Calculated properties

crystal, system, method, remark, thermodynamically stable charge state for all Fermi levels in the GaN gap [e]
"dangling bond on a Ga atom bonded to three N, with F added, near the interface of Si3N4 on the polar orientations of GaN", "Ga-face GaN(0001)/Si3N4, interface no. 1, 0.6 Å on the GaN side", HISS, one site in one model; shallow levels aren't counted; a lower structure may be missing, 0.00